DFT results

r²SCAN+D3(BJ)-ATM predicts that the point defect Li(Mg) in MgO2 [Pa-3, #205] (sublattice concentration 1/16) has a net spin moment of the cell of 1 μB and a largest spin moment on one atom of 0.070 μB.
DFT-r2SCAN gives the (0 1 0) surface of Ag2HgSiS3Se [Cm, #8] (thickness t = 11.8 Å) a surface energy of 0.33 J/m2.
DFT-r2SCAN gives Al3Ga3S6Te2Se [Cm] an electron effective mass of 0.36 m_e.
PET-OMat-S (machine-learned potential) gives ScAg8 [I4/mmm, #139] a volume of 18.2 Å³/atom.
DFT-r2SCAN predicts that the point defect La(Sr) in SrPd2Al [R-3m, #166] (sublattice concentration 1/8) has a substitution energy of -0.40 eV.
MACE-MPA-0 (machine-learned potential) predicts that BaAl4O7 [C2/c, #15] has a shear modulus (Hill average) of 45.96 GPa, a Young's modulus (Hill average) of 118.7 GPa and a Poisson's ratio (Hill average) of 0.291.
DFT-PBEsol predicts that Ti2Pt3Ni3 [Pmmm, #47] (remark: doubtful: the average over energy may be far from the value at the Fermi level itself, and can even change the other way) has a density of states within about 0.4 eV of the Fermi level of 0.585 states/eV per atom.
DFT-PBEsol gives Mg3Y3Cu2Ga [P-62m, #189] a shear modulus (Hill average) of 27.00 GPa, a Young's modulus (Hill average) of 70.96 GPa, an elastic constant C11 of 89.54 GPa, an elastic constant C12 of 43.04 GPa, an elastic constant C13 of 56.91 GPa and an elastic constant C33 of 79.78 GPa.
r²SCAN+rVV10 gives the (1 0 0) surface of CoGe2 [C2/m, #12] (thickness t = 14.4 Å) a surface energy of 1.37 J/m2.
DFT-r2SCAN predicts that the neutral point defect Mg(Ca) in Ca3Mg2Au3 [P6_3/mcm, #193] (32-site supercell) has a mean outward shift of the defect site's first shell of neighbours of -0.106 Å and a largest shift of a host atom of 0.114 Å.
r²SCAN+D3(BJ)-ATM gives the point defect Mo(Ag) in 2H delafossite AgAlO2 (sublattice concentration 1/8) a net spin moment of the cell of 5 μB.
DFT-PBEsol gives the (0 0 1) surface of CsBeF3 [P2_12_12_1, #19] (thickness t = 12.9 Å) a mean distance to the nearest neighbour of 1.817 Å, a distance between the film's outermost nuclei of 10.43 Å and a shortest distance between two atoms of 1.510 Å.